DFT results

HSE06-D3(BJ)//r2SCAN+rVV10 gives trimethoxy(propyl)silane adsorbed on methylated amorphous SiO2 as a model for SiOCH, with 2.8 Si–CH3 nm⁻² and 1.4 OH nm⁻² (1.45 nm² cell) (remark: not checked against measurements; one patch of a glass that a learned potential made; the slab may have a lower form) an adsorption energy for molecular (undissociated) adsorption, negative if favorable of -1.11 eV.
r2SCAN ΔSCF on r2SCAN+rVV10 geometries gives an N atom (bonded to 2 C and Ti, and to Ga of the surface) of intact adsorbed Ti(NMe2)4 on a-InGaZnO4 with OH coverage of 6.9 nm⁻² (coverage 0.86 per nm²) (remark: its lab check passed, but had no case like this; one small patch, and a learned potential made the glass; the surface is metastable, as it has a lower form) a N 1s BE (vs. E_vac of the adsorbate-free surface, one-point calibration to experiment) of 403.25 eV.